[phonons at Γ and the response to a field (r2SCAN)] Zn5SeS4 in I-4m2: total (electronic + ionic) dielectric constant passed to AMSET = 8.7, effective polar optical phonon energy ħω_po = 40 meV
[phonons at Γ and the response to a field (r2SCAN+rVV10)] Ge2SeS in Pmc21: total (electronic + ionic) dielectric constant passed to AMSET = 19.4, effective polar optical phonon energy ħω_po = 28 meV
[phonons at Γ and the response to a field (r2SCAN)] cubic antiperovskite Sr3BiN: total (electronic + ionic) dielectric constant passed to AMSET = 29.3, effective polar optical phonon energy ħω_po = 29 meV
[phonons at Γ and the response to a field (r2SCAN+rVV10)] MgHgSeS in P3m1, temperature: 900, bands: hse06, carriers: electrons, doping: 19: total (electronic + ionic) dielectric constant passed to AMSET = 12.0, effective polar optical phonon energy ħω_po = 22 meV
[phonons at Γ and the response to a field (r2SCAN+rVV10)] SnSiO3 in R-3: total (electronic + ionic) dielectric constant passed to AMSET = 9.3, effective polar optical phonon energy ħω_po = 73 meV
[phonons at Γ and the response to a field (r2SCAN)] BeAl2S4 in I-4, temperature: 600, bands: hse06, carriers: holes, doping: 19: total (electronic + ionic) dielectric constant passed to AMSET = 7.3, effective polar optical phonon energy ħω_po = 60 meV
[phonons at Γ and the response to a field (r2SCAN)] Mg2Cd3TeS4 in Cmc21, temperature: 900, bands: hse06, carriers: electrons, doping: 19: total (electronic + ionic) dielectric constant passed to AMSET = 8.5, effective polar optical phonon energy ħω_po = 34 meV
[phonons at Γ and the response to a field (r2SCAN)] AgCd2AlS4 in I-4: total (electronic + ionic) dielectric constant passed to AMSET = 8.5, effective polar optical phonon energy ħω_po = 35 meV
[phonons at Γ and the response to a field (r2SCAN+rVV10)] sulvanite-type Cu3VTe4 in P-43m, temperature: 600, carriers: electrons, doping: 19: total (electronic + ionic) dielectric constant passed to AMSET = 11.4, effective polar optical phonon energy ħω_po = 13 meV
[phonons at Γ and the response to a field (r2SCAN+rVV10)] AgZnInSe3 in Cm: total (electronic + ionic) dielectric constant passed to AMSET = 10.8, effective polar optical phonon energy ħω_po = 26 meV
[phonons at Γ and the response to a field (r2SCAN+rVV10)] CuGa2AsTe2 in I-4m2: total (electronic + ionic) dielectric constant passed to AMSET = 14.1, effective polar optical phonon energy ħω_po = 28 meV
[phonons at Γ and the response to a field (r2SCAN+rVV10)] LuBiTe3 in R3m: total (electronic + ionic) dielectric constant passed to AMSET = 31.2, effective polar optical phonon energy ħω_po = 14 meV
[phonons at Γ and the response to a field (r2SCAN)] Lu2S3 in R-3c: total (electronic + ionic) dielectric constant passed to AMSET = 14.9, effective polar optical phonon energy ħω_po = 38 meV
[phonons at Γ and the response to a field (r2SCAN)] ZnInAsTe in R3m: total (electronic + ionic) dielectric constant passed to AMSET = 13.2, effective polar optical phonon energy ħω_po = 25 meV
[phonons at Γ and the response to a field (r2SCAN+rVV10)] MgZn3S4 in P-43m: total (electronic + ionic) dielectric constant passed to AMSET = 7.9, effective polar optical phonon energy ħω_po = 45 meV
[phonons at Γ and the response to a field (r2SCAN)] AgZn2InS4 in I-4, temperature: 600, bands: hse06, carriers: electrons, doping: 19: total (electronic + ionic) dielectric constant passed to AMSET = 9.2, effective polar optical phonon energy ħω_po = 37 meV